Task: estimate the DD-PBE0 on HSE06 geometries result for the Al_Ga–Fe_Ga center in wurtzite GaN (charge 0, spin 5/2, about C1 symmetry, nucleus: Al with 4 N at 1.89 to 1.91 Å, part of the defect, 3.18 Å from the atom with the most spin) (remark: the isotropic part lacks core polarization).
Answer: isotropic ²⁷Al hyperfine coupling a 2.67 MHz and axial ²⁷Al hyperfine coupling b (A∥ = a + 2b) 0.64 MHz

Task: estimate the r2SCAN on HSE06 geometries result for the Al_Zr–V_O center in m-ZrO₂ (charge +2, spin 1/2, on the O site with 3 Zr at a mean 2.09 Å, about C1 symmetry, nucleus: O with 3 Zr at 2.07 to 2.16 Å, 2.76 Å from the atom with the most spin).
Answer: quadrupole coupling eQVzz/h of ¹⁷O -0.99 MHz and net spin on the atom (in its Voronoi cell) 0.024 electrons

Q: What does HSE06 give for Fe on Al's site in rhombohedral LaAlO3 in R-3c (remark: may be too deep; this method missed its lab check on levels)?
A: The zero phonon line (hole capture at charge -1) is 3.68 eV, the relaxation energy (hole capture at charge -1) is 1.00 eV, the mean phonon energy (hole capture at charge -1) is 77 meV, the lower bound on the Huang Rhys factor (hole capture at charge -1) is 12.9, the classical barrier to nonradiative capture (hole capture at charge -1) is 1.81 eV and the emission peak if radiative (hole capture at charge -1) is 2.68 eV.

Q: What does HSE06 give for the Si_Hf–Nᵢ center in monoclinic HfO₂ (charge +2, spin 1/2, about C1 symmetry, nucleus: Si with 4 O at 1.64 to 1.85 Å and 1 N at 1.78 Å, part of the defect, 1.78 Å from the atom with the most spin) (remark: the isotropic part lacks core polarization)?
A: The isotropic ²⁹Si hyperfine coupling a is 25.8 MHz and the axial ²⁹Si hyperfine coupling b (A∥ = a + 2b) is -0.82 MHz.

Q: What does r2SCAN+rVV10 give for the TiN/Al₀.₆₇Sc₀.₃₃N/TiN stack in short circuit ((0001)-oriented wurtzite film, Ti-terminated (111) electrodes) (8 cation planes thick, ordered alloy with zigzag chains of the rarer cation, rock-salt TiN strained to fit the film, abrupt single-domain model, with W in place of the metal of the electrode's first plane at its top interface, polarized away from the top interface, at the interface that the polarization points away from) (remark: not checked against measurements; the electrode is strained by up to 5.6%; an electrode reconstructed)?
A: The distance from the film's outermost cations to the electrode's first plane is 2.47 Å, the buckling of the electrode's first plane is 0.09 Å, the Bader charge of the nearer half of the electrode is 3.65 e/nm², the mean Bader charge of the film's outermost N is -2.00 e and the greatest height of the film's N beyond its outermost cations is 0.88 Å.

Q: What does rev-vdW-DF2 give for the band of the bend of OH bonded to Si (mixed with the rock of CH3 bonded to C; antisymmetric N-C stretch of CH2 bonded to C and N; the higher in wavenumber of 2 such; one mode per cell) at the reacting site after the step O-SiMe3* + SiH2(NEt2)2 → O-SiH2(NEt2)* + SiMe3(NEt2) (earlier: SiMe3(NMe2) binds at O-H and loses NMe2 as HNMe2) on α-cristobalite SiO₂(101) surface with 4.9 single silanol groups per nm² (in-plane cell area of 1.6 nm²) (remark: such values missed their lab check in r2SCAN+rVV10; the product may have lower forms)?
A: The harmonic wavenumber is 1057 cm-1.

Q: What does r2SCAN on HSE06 geometries give for the Be_B–Be_B center in zinc-blende BN (charge -1, spin 1/2, about C2v symmetry, nucleus: B with 4 N at 1.55 to 1.58 Å, 3.96 Å from the atom with the most spin, mean of 2 alike) (remark: in a test radical the isotropic part was over 25% off the all-electron value)?
A: The isotropic ¹¹B hyperfine coupling a is -2.65 MHz and the axial ¹¹B hyperfine coupling b (A∥ = a + 2b) is 1.43 MHz.

Task: estimate the r²SCAN result for an O atom (bonded to 1 In and 3 Zn; to 1 In and 2 Zn without the defect; 2.77 Å from the defect) at interstitial H (charge -1; as H on metal; nearest metals Ga at 1.8 Å, Zn at 1.8 Å, Zn at 2.8 Å, In at 2.9 Å and Ga at 3.1 Å) in amorphous InGaZnO_x (In/Ga/Zn molar ratio 1/3/2) (remark: not checked against measurements; a learned potential made the glass; usually not the lowest form at this charge; without the cell's charged background, about 0.2 eV higher per unit of positive charge; with the core hole its sign may differ).
Answer: initial-state O 1s binding-energy shift (relative to its element's mean in the defect-free film) 0.14 eV and initial-state O 1s binding-energy shift (relative to the same atom without the defect) 0.05 eV